compound; system; method; remark; log10 of the forward rate constant from the adsorbed state (s⁻¹) at 250 °C
amorphous SiO₂ surface with an OH density of 4.1 nm⁻²; "reaction [C4H7O2]* + Ru(tmm)(CO)3 → [C4H7O2]Ru(tmm)(CO)2* + CO (Ru(tmm)(CO)3 = tricarbonyl(trimethylenemethane)ruthenium) at a full inhibitor layer of butanoic acid (bound by nPrCOOH + OH* → C4H7O2* + H2O; 3.4 per nm²), less one molecule per cell,, 1.45 nm² cell, gas at 10 Pa"; transition-state theory on HSE06-D3(BJ)//r2SCAN+rVV10; "not checked against measurements; an unconfirmed saddle; one patch of a glass that a learned potential made; the slab has a lower form; with estimated vibrations"; -4.2
amorphous HfO₂ surface with an OH density of 6.7 nm⁻²; "reaction Hf(NMe2)4 → HfC8H24N4(H)* (in which the surface's O-H bond parts, with what it took from the surface in brackets; Hf(NMe2)4 = tetrakis(dimethylamido)hafnium) at a full inhibitor layer of methanesulfonic acid (bound by MeSO3H + OH* → CH3SO3* + H2O; 4.2 per nm²), 1.19 nm² cell, gas at 10 Pa"; transition-state theory on rev-vdW-DF2//r2SCAN+rVV10; "not checked against measurements; one patch of a glass that a learned potential made; other bonds change too; with estimated vibrations"; -0.5